Computed values

otherwise hydrogen-covered silicon (110) face, band of the bend of H bonded to two Si (one mode per cell) at the reacting site after the step SiH3* → SiH* + H2(g) (at two bonded surface atoms (Ge-SiH3 and Ge-H)), 1.3 nm² cell | r2SCAN+rVV10 (remark: not checked against measurements; the product may have lower forms) | per-cell infrared absorption intensity for light polarized normal to the surface 2.1 km/mol
elementary step Ru(acac)2(CO)2* → Ru(CH3C(O)CHC(CH2)O)(acac)(CO)2* + H* on Ru(10-15) with 10.6 B nm⁻² preadsorbed, 1.69 nm² cell, acac: acetylacetonate | r2SCAN+rVV10//rev-vdW-DF2 (remark: the same calculation in rev-vdW-DF2 missed its lab check on clean surfaces' barriers; the search may have missed a lower arrangement of the layer) | Ea,app (from the gas-phase reactant) -2.91 eV
Si0.5Ge0.5(100)-2×1 with 1 ML of H (one on every dimer atom), adsorbed product of the step Si-H* + ZnEt2 → Si-ZnEt* + C2H6, coverage 0.82 per nm² | r2SCAN on r2SCAN+rVV10 geometries (remark: one random arrangement of the alloy; the product may have lower forms) | vacuum level with the adsorbate relative to that of the adsorbate-free surface -0.15 eV
non-crystalline In2O3, In atom (bonded to 5 O at 2.09 to 2.22 Å), defect-free, quenched sample 5 | HSE06 on r2SCAN geometries (remark: such values missed their lab check, which had only other elements; a learned potential made the glass) | indium-115 quadrupolar coupling C_Q -165 MHz
4H-SiC (P6_3mc), C vacancy neighboring a Sc dopant on a Si site (VC–ScSi), in its lowest form at each charge | DFT-HSE06 (remark: not checked against measurements) | formation energy change ΔE_form of the defect in charge state 0 for a -1.5% hydrostatic change in cell volume 101 meV | formation energy change ΔE_form of the defect in charge state 0 for a +1.5% hydrostatic change in cell volume -109 meV | formation energy at -2% (001) biaxial strain relative to the unstrained crystal, q = 0 114 meV | formation energy at +2% (001) biaxial strain relative to the unstrained crystal, q = 0 -232 meV | strain-induced shift in formation energy for the lowest-energy defect orientation, uniaxial stress along [100], -1% strain, q = 0 -46 meV | strain-induced shift in formation energy for the lowest-energy defect orientation, uniaxial stress along [100], +1% strain, q = 0 -72 meV
Zn and Hf co-doped wurtzite AlN (8.33% and 8.33% of cation sites, respectively), (0001) film at +1% biaxial strain, one quasi-random Al40Zn4Hf4N48 cell, lowest unconstrained path found for polarization reversal in 48 formula units | DFT-r2SCAN (remark: not checked against measurements) | barrier height for polarization switching 75.2 meV per formula unit
α-Al2O3 (R-3c), N dopant on an O site neighboring a Ca dopant on an Al site (NO–CaAl), charge 0, C1 symmetry | DFT-r2SCAN | N–O bond length at the defect 1.596 angstrom | total spin moment m_spin 0 Bohr magnetons
additional iridium atom in the amorphous In2O3 matrix, charge -1, Fermi level at mid-gap, mean over cells' lowest sites | DD-PBE0 on r2SCAN geometries (remark: not checked against measurements; a learned potential made the glass; charge or spin leaves the guest in some cells; an electronic state is unsure) | solution energy (atomic Ir reference) -3.49 eV
Ti on Al's site with added H near the interface of amorphous Al2O3 on amorphous InGaZnO4, 1.3 Å into the amorphous Al2O3 from interface 1 | DFT-HSE06 (remark: one site in one model; the passivant doesn't stay bonded at the defect; its depth differs with its charge; not checked against measurements) | passivation energy with respect to molecular H2 for EF at midgap of amorphous InGaZnO4 (exothermic < 0) -1.71 eV
the gas-phase dissociative ionization e⁻ + ScCl3(SMe2) → ScCl2(SMe2)⁺ + Cl + 2 e⁻ | CCSD(T)//ωB97X-D3(BJ) (remark: not checked against measurements) | thermochemical threshold Eth(0 K) 11.43 eV
gas-phase ion-pair formation e⁻ + Ge(OMe)4 → Ge(OMe)3⁻ + OCH3⁺ (rearranged) + e⁻ | CCSD(T)//ωB97X-D3(BJ) (remark: not checked against measurements) | thermochemical threshold Eth(0 K) 8.64 eV
Ta(110) (clean surface), ordered monolayer of the thiol C11H24OS (R-SH → RS* + ½ H2, R = 11-hydroxyundecyl), 4.35 molecules per nm², 1 per cell | BEEF-vdW on rev-vdW-DF2 geometries (remark: not checked against measurements) | per-molecule reaction energy ΔEr (from the uncoated surface and gaseous reactant, ΔEr < 0 favorable) -3.29 eV | bare-substrate work function 5.01 eV
transition state for diffusion of P into the Si-terminated C49-TiSi2(021) surface, axes a < c < b, 1.2 P atoms/nm², between its most stable site up to 2.37 Å deep and that 2.37 to 4.73 Å deep | rev-vdW-DF2 (remark: the real surface would probably be partly covered by its own adatoms; rough, as the saddle is mainly a motion of other atoms; the saddle leads to a state with a displaced host atom) | frozen-host vibration frequency of the phosphorus atom for the softer of its two modes transverse to the path 362 1/cm | higher frequency of the two P modes orthogonal to the reaction coordinate in a rigid host 382 1/cm
HfN (Fm-3m), one I atom captured by the N monovacancy, I next to 6 Hf and 12 N | PBEsol on rescaled r2SCAN geometries (remark: not checked against measurements; the lowest interstitial has a host atom off its site, which may take a high barrier to reach; the small cell strains the interstitial, raising its energy; the small cell strains the trapped impurity, raising its energy) | binding energy Eb between the vacancy and the I interstitial (zero-point vibrations omitted, positive if binding is favourable) 6.17 eV | I–vacancy binding energy (relative to interstitial I, positive for attraction, with r2SCAN ZPE correction) 6.17 eV
gas-phase ligand exchange Sc(Me-amd)Cp2 + AlH3 → ScH(Me-amd)Cp + AlH2Cp, Me-amd: N,N'-dimethylacetamidinate | collision-limit rate theory on ωB97M-V//ωB97X-D3(BJ) (remark: not checked against measurements; no saddle was found, and the real rate may be far lower; the pair may be trapped as a complex) | base-10 logarithm of an upper limit to the limiting high-pressure rate constant k∞ in cm³ molecule⁻¹ s⁻¹ at 100 °C -23.1 | base-10 logarithm of an upper limit to the limiting high-pressure rate constant k∞ in cm³ molecule⁻¹ s⁻¹ at 200 °C -19.7 | base-10 logarithm of an upper limit to the limiting high-pressure rate constant k∞ in cm³ molecule⁻¹ s⁻¹ at 300 °C -17.5 | base-10 logarithm of an upper limit to the limiting high-pressure rate constant k∞ in cm³ molecule⁻¹ s⁻¹ at 400 °C -16.0
chlorine substituting for oxygen in amorphous indium gallium zinc oxide (In:Ga:Zn = 3:1:1), mean over sites | HISS (remark: a learned potential made the glass; not checked against measurements; some sites trap no further electrons; some of its traps are shallow in r2SCAN, and may ionise in a larger cell) | transition level (-1/+1) below Ec -0.94 eV
α-cristobalite SiO2(101) surface with 4.9 single silanol groups per nm², band of the O-C stretch of CH3 bonded to O (the 2nd highest in wavenumber of 3 such; one mode per cell) at the reacting site before the step O-Hf(OMe)3* + H2S → O-Hf(OMe)2(SH)* + MeOH (earlier: Hf(OMe)4 monomer binds at O-H and loses OMe as MeOH), 1.6 nm² cell | r2SCAN+rVV10 | d_avg of the bonds involved in the stretching mode 1.415 angstrom | longitudinal Cartesian force constant between the bonded atoms 21.3 eV/Å²
reaction TaI5* → TaI4* + I* on Si-terminated TaSi2(10-12) precovered with 6.5 I per nm², 1.53 nm² cell | harmonic transition-state theory on rev-vdW-DF2 (remark: this method missed its lab check on clean surfaces' barriers; the surface itself rearranges; the search may have missed a lower arrangement of the layer; the barrier may be too low, as DFT didn't follow the whole path; may be too fast, as any rise to the separated fragments isn't counted) | log₁₀ of the reaction probability per gas-surface collision at 300 °C, without blocking by the layer -9.7
an As vacancy near the interface of pseudomorphic Al0.25Ga0.75As on GaAs(001), 3.5 Å into the GaAs from interface 1, at a site bonded to 4 Ga | DFT-HSE06 (remark: one site in one model; a metastable level; the defect moves or rebonds away from this site; not converged with the cell's size; this method missed its lab check; includes rebonding) | vertical charge transition level above the GaAs VBM (charge -1 → -2) 1.61 eV | Franck-Condon shift in the final state of the -1 → -2 charge transition 0.42 eV | vertical charge transition level above the GaAs VBM (charge -2 → -1) 0.39 eV | Franck-Condon shift in the final state of the -2 → -1 charge transition 0.80 eV | configuration-coordinate difference ΔQ between the -1 and -2 charge states 19.0 amu^½ Å
a-HfO2 on monolayer WS2, O atom (bonded to 3 Hf at 2.02 to 2.13 Å; 1.8 Å from the defect's centre; 3.3 Å into the amorphous HfO2 from the interface) at an O vacancy (charge +2; 4.2 Å into the amorphous HfO2 from the interface) in a stack | HSE06 ΔSCF on HSE06+D3(BJ) geometries (remark: atoms' shifts narrowly missed their lab check; one small model of the interface) | O 1s BE shift (reference: mean peak position inside the amorphous HfO2, defect absent) 0.94 eV
single N2 molecule on free-standing graphene with a 6-atom ring vacancy | r2SCAN+rVV10 (remark: r2SCAN+rVV10 missed its lab check on the few such cases measured; the molecule can also react with the sheet) | energy of the physisorbed state relative to the separated adsorbate and surface -0.117 eV
CH3C(CH2)CH3 adsorbate on a tetragonal WSi2(112) slab with Si termination and a pre-existing Si adlayer of 14.5 atoms/nm², 1.24 nm² cell | RPBE//rev-vdW-DF2 (remark: the same calculation in rev-vdW-DF2 missed its lab check on clean surfaces; the surface itself rearranges; an adsorbed state may be short-lived; the search may have missed a lower arrangement of the layer) | adsorption energy, with more negative values meaning stronger binding -1.00 eV | E_ads − E_ads(clean surface), positive if weaker -0.70 eV
a-Al2O3 on a-SiO2, O atom (bonded to 3 Al at 1.76 to 1.92 Å; 2.5 Å from the defect's centre; 3.7 Å into the amorphous Al2O3 from the other interface) at interstitial H (charge -1; 5.4 Å into the amorphous Al2O3 from the interface) in a stack | PBEsol ΔSCF on HSE06 geometries (remark: atoms' shifts narrowly missed their lab check; one small model of the interface; includes a wider rearrangement of the stack; atoms move off their sites) | XPS binding-energy shift of O 1s from the same atom's defect-free value -1.30 eV | O 1s ΔBE, initial-state part (with defect minus without, same atom) -1.28 eV | final-state (screening) contribution to the O 1s binding energy shift relative to the same atom in the defect-free structure -0.02 eV
fluorinated tetragonal (rutile) SnO2(110) with surface densities of 4.7 nm⁻² terminal F and 4.7 nm⁻² bridging F, etch step *SnF2 + *O + HF(g) + HF(g) → *SnF2-F + *O-H + HF(g) (HF splitting its H-F bond over SnF2 and O, with a second HF as the proton's relay), at a site with one Sn that starts bonded to O at 2.02, O at 2.02, O at 2.03, O at 2.03, F at 2.08 and F at 2.08 Å, 1.29 nm² cell | HSE06-D3(BJ)//r2SCAN+rVV10 (remark: not checked against measurements; sensitive to the slab's thickness) | co-adsorption energy of the two reactant molecules (negative if bound) -0.77 eV | ΔE (separated reactants → separated products) 1.04 eV | energy of reaction from infinitely separated reactants to surface-bound products prior to desorption 0.48 eV | desorption energy of the gas-phase product 0.56 eV